Calculations on Cu(hfac)(cod) adsorbed on Al-terminated θ-CuAl2(001) precovered with 13.7 H per nm² (1.83 nm² cell, cod: 1,5-cyclooctadiene, hfac: hexafluoroacetylacetonate) with RPBE//rev-vdW-DF2 (remark: the same calculation in rev-vdW-DF2 missed its lab check on clean surfaces; the surface itself rearranges; the layer rearranges into a higher form than its reference, and a lower one may exist; an adsorbed state may be short-lived; it may split as it lands; may include a further rebuilding of the surface) yield an adsorption energy (negative if bound) of -0.49 eV.
Calculations on incoming F atom adsorbed on Ru(0001) with 3.9 CN per nm² already on the surface (surface cell area 1.02 nm²) with r2SCAN+rVV10//rev-vdW-DF2 (remark: the same calculation in rev-vdW-DF2 missed its lab check on clean surfaces) yield an adsorption energy (negative if bound) of -3.88 eV and a change in adsorption energy from the clean surface (positive if weaker) of 0.34 eV.
With rev-vdW-DF2, we obtain for Ru(chd)(CO)3 adsorbed on Al-terminated RuAl(100) precovered with 6.2 CH3 per nm² (1.61 nm² cell, chd: 1,3-cyclohexadiene) (remark: this method missed its lab check on clean surfaces) an adsorption energy (negative if bound) of -0.68 eV and a change in adsorption energy from the clean surface (positive if weaker) of 0.56 eV.
With RPBE//rev-vdW-DF2, we obtain for Rh(C2H4)2(acac) adsorbed on Rh(111) precovered with 10.2 O per nm² (1.57 nm² cell, acac: acetylacetonate) (remark: the same calculation in rev-vdW-DF2 missed its lab check on clean surfaces; includes a transfer of charge that depends on the cell, and is probably overstated) an adsorption energy (negative if bound) of 0.43 eV.
With rev-vdW-DF2, we obtain for MoOCl3 on the (110) surface of molybdenum precovered with 10.7 CO species per nm² (surface cell area 1.12 nm²) (remark: this method missed its lab check on clean surfaces; an adsorbed state may be short-lived; it may split as it lands) an adsorption energy (negative if bound) of -1.04 eV and a change in adsorption energy from the clean surface (positive if weaker) of 4.32 eV.
Calculations on Al(MeCp)Cl2 adsorbed on Al-terminated D023-ZrAl3(110) with RPBE//rev-vdW-DF2 (remark: the same calculation in rev-vdW-DF2 missed its lab check) yield an adsorption energy (negative if bound) of -1.01 eV and a formation energy (against Al(s), CH4(g), HCl(g) and H2(g)) of 4.07 eV.
Calculations on Al(CH3)2Cl adsorbed on Al-terminated Al3Ti(110) precovered with 8.6 Br per nm² (1.4 nm² cell) with optB88-vdW//rev-vdW-DF2 (remark: the same calculation in rev-vdW-DF2 missed its lab check on clean surfaces; the surface itself rearranges; the layer rearranges into a lower form than its reference; may include a further rebuilding of the surface) yield an adsorption energy (negative if bound) of -0.40 eV.
Calculations on NH3 adsorbed on the ScSi (010) face terminated by scandium and silicon (c axis shortest, b axis longest) with rev-vdW-DF2 (remark: this method missed its lab check) yield an adsorption energy (negative if bound) of -1.03 eV.